First-principles data

r2SCAN on HSE06 geometries predicts that the aluminum-hydrogen pair (Al_{Zr}–Hᵢ) in monoclinic ZrO₂ (charge +1, spin 1/2, about C1 symmetry, nucleus: Zr with 7 O at 2.02 to 2.33 Å, 2.14 Å from the atom with the most spin) (remark: a lower, rearranged state exists; the isotropic part is numerically unsure by about 3 MHz; the isotropic part lacks core polarization; in a test radical the isotropic part was over 25% off the all-electron value) has an isotropic ⁹¹Zr hyperfine coupling a of 11.7 MHz. DD-PBE0 on HSE06 geometries predicts that Zr on La's site next to interstitial O in hexagonal La2O3 [P-3m1] (charge 0, spin 1/2, about Cs symmetry, nucleus: Zr with 5 O at 2.01 to 2.13 Å, part of the defect, 3.33 Å from the atom with the most spin) (remark: this charge is never the stable one; the isotropic part is numerically unsure by about 3 MHz; the isotropic part lacks core polarization) has an isotropic ⁹¹Zr hyperfine coupling a of 2.86 MHz. DFT-HSE06 gives La on Al's site next to Zr on Al's site in α-Al2O3 [R-3c] (charge 0, spin 1/2, about C3 symmetry, nucleus: Zr with 6 O at 2.08 to 2.13 Å, part of the defect and with the most spin) (remark: hardly checked against measurements for such a metal; much of the isotropic part may be the PAW potential's error; the isotropic part is numerically unsure by about 3 MHz; the orbital term is left out, and may be large; the isotropic part lacks core polarization) an isotropic ⁹¹Zr hyperfine coupling a of 73.9 MHz. DD-PBE0 on HSE06 geometries gives the fluorine-yttrium pair (FO–YHf) in ordered Hf₀.₅Zr₀.₅O₂ [#7] (polar orthorhombic phase, Hf and Zr in alternate (001) planes, charge -1, spin 1/2, on the O site with 1 Hf and 2 Zr at a mean 2.11 Å, about C1 symmetry, nucleus: Zr with 6 O at 2.11 to 2.39 Å and 1 F at 2.18 Å, with the most spin) (remark: hardly checked against measurements for such a metal; this charge is never the stable one; much of the isotropic part may be the PAW potential's error; the isotropic part is numerically unsure by about 3 MHz; the orbital term is left out, and may be large; the isotropic part lacks core polarization) an isotropic ⁹¹Zr hyperfine coupling a of 76.9 MHz.